Simulation summary

Stillinger-Weber (force field) predicts that HgZnTe2 (space group R3m) (+3% biaxial strain in the (0001) plane, other dimensions held) has a wavenumber of the lowest-lying optical phonon at the Brillouin zone centre (negative if imaginary) of 45.46 1/cm.